β-Si₃N₄(0001) functionalized with 6.0 NH₂ and 6.0 NH per square nanometer, reaction N-H* + Si(OMe)4 → N-Si(OMe)3* + MeOH (first ligand exchange), cell area 1.50 nm²
functional: r2SCAN+rVV10
remark: charges from the smooth valence density
AIM charge of the reacting N atom in the transition structure: -1.91 e
AIM charge of the reacting H atom in the transition structure: 0.56 e
AIM charge of the reacting Si atom in the transition structure: 3.18 e
AIM charge of the reacting O atom in the transition structure: -1.26 e